| Crystal | Symmetry | System | Theory | Remark | Result |
|---|---|---|---|---|---|
| Cs5AgCl4 | I4/mmm, #139 | uniaxial strain ∥ [001]: -0.8% | r2SCAN+SOC | - | strain-induced change in total energy 0.258 meV atom⁻¹; longitudinal stress in uniaxial tension (+) or compression (−) -0.235 GPa |
| CaPd2Sn | R-3m, #166 | uniaxial strain ∥ [1-100]: +4.5% | DFT-PBEsol | doubtful | strain-induced change in total energy 11.99 meV atom⁻¹ |
| K4H2ClBr | P2/m | +3% biaxial strain in the (001) plane | r2SCAN+D4 | - | strain-induced change in total energy 3.982 meV atom⁻¹; ⟨σ∥⟩ (tension positive) 0.724 GPa |
| ScAlN2 | R-3m, #166 | uniaxial strain ∥ [11-20]: -1.6% | WC | - | strain-induced change in total energy 3.335 meV atom⁻¹; longitudinal stress in uniaxial tension (+) or compression (−) -6.955 GPa |